Computed values

According to GW (G0W0 from PBEsol), Nb2O5 (diniobium pentoxide) [I4/mmm] has a calculated band gap of 2.30 eV. Experimentally, Nb2O5 (phase not stated) has a band gap of 3.4 eV (approximate).
At the DFT (PBEsol) level, K2ClBr [R-3m] (+0.75% biaxial strain parallel to (0001)) shows a calculated band gap of 4.54 eV.